DFT results

AlZr₅Sb₃(10-10) slab (No. 193), outermost layer Sb, subsurface Zr by DFT (r2SCAN) -> direction-averaged surface stress (tensile positive) 2.3 N/m
Pd₅Ba(10-10) slab (No. 191), outermost layer half a layer of BaPd, subsurface Pd by DFT (r2SCAN) -> workfunction 2.8 eV
SnCrGaO₆(110) slab (No. 102), outermost layer O, subsurface 2 O by DFT (r2SCAN) -> E_surf 0.7 J m⁻²
quadruple perovskite Fe₄Cu₃SrO₁₂(100) slab (No. 204), outermost layer 4 O, subsurface 4 Fe and, on the other side, outermost layer SrCu₃O₄, subsurface 4 O by DFT (r2SCAN) -> mean surface excess energy per unit area 1.21 J m⁻², mean surface stress (fxx + fyy)/2 (tension positive) 0.9 N/m